Computed values

r²SCAN+rVV10 run on NiLaPO (space group P4/nmm) finished: formation energy = -2.15 eV/atom
r²SCAN+rVV10 run on Hg3CdO4 (space group C2/m) finished: formation energy = -0.64 eV/atom
r²SCAN run on Ti3Sr4O10 (space group I4/mmm) finished: formation energy = -3.41 eV/atom
PBE0 run on ThSrF6 (space group P-6m2) finished: formation energy = -4.19 eV/atom
r²SCAN run on AuK5Sb2 (space group R-3m) finished: formation energy = -0.61 eV/atom
r²SCAN+rVV10 run on Ra2PtI2 (space group Pnma) finished: formation energy = -1.45 eV/atom
r²SCAN run on MnCuTlO2 (space group Ima2) finished: formation energy = -1.07 eV/atom
r²SCAN run on Ru2CuBe3 (space group P-3m1), no spin finished: formation energy = -0.24 eV/atom
GGA-PBE run on NaPS3 (space group P21/m) finished: formation energy = -0.59 eV/atom
r²SCAN+rVV10 run on NaSbBr6 (space group R-3) finished: formation energy = -0.77 eV/atom
r²SCAN run on Ni3Ca2As4 (space group P4mm) finished: formation energy = -0.74 eV/atom
r²SCAN+rVV10 run on CsLiZnS2 (space group I-4m2) finished: formation energy = -1.36 eV/atom
GGA-PBE run on TiSi (space group Pm-3m) finished: formation energy = -0.27 eV/atom; vs experiment: TiSi (Pnma): formation enthalpy -164.6 kJ/mol (298 K)
r²SCAN run on scheelite VLuO4 finished: formation energy = -3.23 eV/atom
r²SCAN run on CdPt4Sc (space group F-43m) finished: formation energy = -0.74 eV/atom
r²SCAN+rVV10 run on Ni2Te (space group Cmcm) finished: formation energy = -0.07 eV/atom